First-principles data

According to DFT (PBEsol), a neutral Ge-on-Ag antisite (10-fold site) in Ag5Ge2O6 (P-31m) (39-atom cell) has an average DOS within approximately ±0.4 eV of the Fermi level of 0.183 states/eV per atom.
According to DFT (PBEsol), an In-for-Ni substitution in awaruite (FeNi3) (x_In = 4.17%) has an average DOS within approximately ±0.4 eV of the Fermi level of 0.929 states/eV per atom, a near-EF spin polarization of -61.63 %, a total magnetic moment per cell of 36.47 Bohr magnetons and a maximum atom-resolved spin moment of 2.881 Bohr magnetons.
According to r2SCAN meta-GGA, the Zr-In compound Zr7In (No. 225) has an average DOS within approximately ±0.4 eV of the Fermi level of 1.289 states/eV per atom.
According to DFT (PBEsol), a neutral Nb vacancy in Ca4HfNb3N8 (R-3m) (32-atom cell) (remark: doubtful: this method may have relaxed the cell to another structure than the given one) has an average DOS within approximately ±0.4 eV of the Fermi level of 0.267 states/eV per atom.
According to DFT-LDA, a neutral vacant Al site in PtAlO4 (platinum aluminum oxide) (No. 109) (simulation box of 24 atoms) has an average DOS within approximately ±0.4 eV of the Fermi level of 0.609 states/eV per atom.
At the HSE06 hybrid DFT level, a Pt-for-Ru substitution in MgRu2Ge2 (magnesium ruthenium germanide) (No. 127) (1 in every 12 substituted) shows an average DOS within approximately ±0.4 eV of the Fermi level of 0.261 states/eV per atom.
At the HSE06 hybrid DFT level, Li substituting for Pt in Pt3Al (Pm-3m) (1 in 24) shows an average DOS within approximately ±0.4 eV of the Fermi level of 0.413 states/eV per atom.
At the r2SCAN meta-GGA level, a vanadium-for-Au substitution (next to 9 Au and 3 Sn) in Au-Sn compound Au5Sn (No. 155) (1 in every 20 substituted) shows an average DOS within approximately ±0.4 eV of the Fermi level of 0.364 states/eV per atom, a near-EF spin polarization of 20.04 %, a total magnetic moment per cell of 3.207 Bohr magnetons and a maximum atom-resolved spin moment of 2.800 Bohr magnetons.